Simulation summary

Q: What does r2SCAN with spin-orbit coupling give for orthorhombic AcTaO₄ (Cmc2₁)?
A: The overall single-axis fraction of the CBM spin texture (r2SCAN) is 81 % and the valley splitting Δv of the valence band edge at the r²SCAN level is 0.000 meV.